formula & symmetry & case & theory & work function Φ [eV] \\
\hline
orthorhombic CoZnSn(100) surface & Ama2, no. 40 & 10.3 Å film & TM & 4.51 \\
rhombohedral Ti$_3$Mo$_3$Al$_2$(10-10) surface & R32, no. 155 & 6.1 Å film & PBEsol & 4.03 \\